Calculated properties

second transition state for Zr–O bond cleavage in Zr(OH)F$_2$-OZr(OH)$_3$ (ZrO$_2$ cluster model) by H$_3$PO$_4$ in aqueous solution, 3 further explicit waters, etchant at 1 mol/L, a path on which the metal first binds the new group; at this point: H transfer by ωB97M-V/SMD//B3LYP-D4 -> Wiberg index of the scissile Zr–O bond to the leaving group 0.66, charge of the central Zr in Knizia's intrinsic atomic orbital scheme 1.85 e, intrinsic atomic orbital (IAO) charge of the departing oxygen -0.87 e